Computed values

(NOF2)(BF4) [C2] by r2SCAN+rVV10 => formation enthalpy -1.68 eV per atom
Nb5TcNi2B6 [Cm] by r²SCAN => formation enthalpy -0.69 eV per atom